DFT results

We ran r2SCAN on the (33$\bar{6}$1) twinning boundary in the WC-type phase of TaN and found that its shortest N-N distance is 2.52 Å, its shortest N-Ta distance is 1.96 Å and its shortest Ta-Ta distance is 2.69 Å.